| Crystal | Case | Functional | Remark | TS energy vs. gas-phase reactant [eV] |
|---|---|---|---|---|
| *CH$_{4}$ → *CH$_{3}$ + *H on Mo(321) predosed with carbon to 5.4 atoms nm⁻² | simulation cell of 1.11 nm² in the surface plane | rev-vdW-DF2 | this method missed its lab check on clean surfaces' barriers; the layer has a lower arrangement that the search missed; the surface itself rearranges; counts from the reactant's rearranged layer; any barrier to entering the layer is left out | -0.02 |
| formation of cyclo[CH$_{2}$CH$_{2}$CH$_{2}$CH$_{2}$CH]* and H* from cyclo[CH$_{2}$CH$_{2}$CH$_{2}$CH$_{2}$CH$_{2}$]* on the Ru(10$\bar{1}$1) facet | - | RPBE//rev-vdW-DF2 | - | 0.94 |